| Crystal | System | Theory | Remark | Core-level C 1s binding energy (from the vacuum level of the adsorbate-free surface, calibrated to one measured line) [eV] |
|---|---|---|---|---|
| amorphous SiO$_2$ surface with OH at an areal density of 4.1 nm⁻² | C atom (in C16H41HfN4; bonded to 2 H, N and C; C-N 1.49 Å, C-C 1.51 Å; one of 3 alike) of reacted Hf(NEt2)4 (turned into C16H41HfN4 (with H from the slab, on O)), adsorption density 0.34 nm⁻² | PBEsol ΔSCF on r2SCAN+rVV10 geometries | its lab check passed, but had no case like this; one small patch, and a learned potential made the glass; the surface is metastable, as it has a lower form; other products may be lower | 291.48 |